DFT results

Pb2ZnS2Te in I4mm, at 4.5 GPa | DFT-LDA | near-Fermi-level density of states (DOS, window half-width ≈ 0.2 eV) 0.209 states/eV per atom
A15 vanadium-gallium | DFT-LDA | near-Fermi-level density of states (DOS, window half-width ≈ 0.2 eV) 1.925 states/eV per atom | highest spin magnetic moment among all atomic sites 0.000 Bohr magnetons